crystal & symmetry & case & theory & result \\
\hline
Ga2Si2O7 & #14 & - & r2SCAN+rVV10 & formation energy -2.6 eV per atom \\
Fe3ZnB2 & #12 & - & r2SCAN & elongation of the equilibrium shape 1.04; flatness of the equilibrium shape 1.18; share of the equilibrium shape on its main form of face 26 %; mean surface energy of the equilibrium shape 2.138 J/m²; formation energy of a 5 nm particle -0.003 eV per atom \\
Pb3Zn3V2TeO14 & #150 & - & r2SCAN & shear modulus 24 GPa; Young's modulus 63 GPa \\
CdCN2 & R-3m & (01-12) surface & r2SCAN+rVV10 & surface energy 0.6 J/m² \\
YTa3C4 & #65 & - & r2SCAN & magnetic moment 0.0 μB per atom \\
(10-12) GeSb4S7 surface & #164 & - & r2SCAN+rVV10 & surface energy 0.3 J/m² \\
(001) Ba2PdCu surface & #59 & - & r2SCAN & work function 2.0 eV \\
K2SnSe3 & #64 & - & DD-r2SCANH with spin-orbit coupling & computed band gap 2.9 eV \\